DFT results

Within PBEsol, Ti10CdIn (C2/m) (-3% uniaxial strain along [100], other dimensions held) (remark: without LO-TO splitting) is found to have a highest zone-center phonon of 272 cm-1.
Within MS-B86bl, cubic AuCu4Hf (#216) (at p = 8 GPa) is found to have a density of states within about 0.2 eV of the Fermi level of 0.511 states/eV per atom.
trigonal BGa5N6 (#156) was studied in PBEsol (remark: without LO-TO splitting), where its highest zone-center phonon equals 1116 cm-1.
Within PBEsol, rhombohedral AsCaISr (#160) is found to have an electron effective mass of 0.40 m_e.
cubic Ga2Pd (#225) was studied in MACE-MPA-0 (machine-learned potential), where its lowest optical phonon at the zone centre (negative if imaginary) equals 148.5 cm⁻¹.
tetragonal BiSn2Sr (#123) was studied in PET-MAD-S 1.6 (machine-learned potential), where its elastic constant C44 equals 18.56 GPa, its Poisson's ratio (Hill average) equals 0.330, its longitudinal speed of sound in a polycrystal equals 2.904 km/s, its transverse speed of sound in a polycrystal equals 1.461 km/s and its elastic Debye temperature equals 157.4 K.
Within HSE06, tetragonal Ca2CuO4Zn (#123) is found to have a density of states within about 0.2 eV of the Fermi level of 0.066 states/eV per atom.
Within LDA, monoclinic AlAsBiP (#9) (remark: without LO-TO splitting) is found to have a highest zone-center phonon of 413 cm-1.
Within r2SCAN+rVV10, rhombohedral Cd2O7Zn5 (#160) is found to have a theoretical smallest direct gap of 0.246 eV.
Within r²SCAN, orthorhombic Mg3O4Zn (#47) (at p = 16 GPa) is found to have a volume of 8.7 Å³/atom.
Within PET-OMat-S (machine-learned potential), hexagonal C2SiTi4Zn (#187) (remark: without LO-TO splitting) is found to have a highest zone-center phonon of 633 cm-1.
rhombohedral Al4CdP4Te (#160) (ε_[11-20] = -2%, uniaxial) was studied in HSE06, where its theoretical band gap equals 0.64 eV.
Within PET-OMat-S (machine-learned potential), Sc3Zn (I4/mmm) is found to have a formation energy of -0.06 eV/atom.
cubic Al4ScY (#216) was studied in HISS, where its theoretical band gap equals 0.00 eV.
Within rVV10, trigonal CdNa2STe (#156) is found to have a formation energy of -0.89 eV/atom.
tetragonal NbTaW6 (#123) was studied in PBEsol+DMFT, where its largest lasting moment of a d shell in the paramagnet equals 0.068 μB, its largest instantaneous moment of a d shell equals 1.692 μB and its mass enhancement of the quasiparticles equals 1.007.
tetragonal CaFeGe2Ru (#119) was studied in PET-OMat-S (machine-learned potential), where its lowest optical phonon at the zone centre (negative if imaginary) equals 110.8 cm⁻¹.
orthorhombic MoN4TiZr2 (#25) was studied in vdW-DF2, where its density of states within about 0.2 eV of the Fermi level equals 0.448 states/eV per atom.
Within r²SCAN, orthorhombic AsCsMg2NaP (#44) is found to have a volume of 28.3 Å³/atom.
orthorhombic BCr (#62) was studied in PBEsol, where its lowest optical phonon at the zone centre (negative if imaginary) equals 215.7 cm⁻¹.
tetragonal GaHfIr2 (#139) (ε_biax = -0.8% in the (001) plane) was studied in PET-OMat-S (machine-learned potential) (remark: without LO-TO splitting), where its highest zone-center phonon equals 195 cm-1.
Within r²SCAN, tetragonal O4PtSe (#82) (constrained to the PtSO4 lattice) is found to have a theoretical band gap of 1.71 eV.
In5PAs4 (I-4m2) was studied in LDA, where its formation energy equals -0.21 eV/atom.
Within rVV10, monoclinic HfSe2SnTe2 (#12) (ε_biax = +2% in the (100) plane, all other strains zero) is found to have a mean distance to the nearest neighbour of 2.858 Å, a shortest distance from Sn to its first shell of neighbours of 2.956 Å and a longest distance from Sn to its first shell of neighbours of 3.054 Å.